Computed values

## Mo<sub>4</sub>TaW<sub>5</sub> (P4/mmm)
EAM (force field) results
c<sub>44</sub>: 130.6 GPa
isotropic Poisson ratio (VRH): 0.300
longitudinal wave speed c<sub>L</sub> in a polycrystal: 5.463 km s⁻¹
transverse sound velocity v<sub>t</sub> of the polycrystalline aggregate: 2.918 km s⁻¹
Debye temperature (elastic): 384.6 K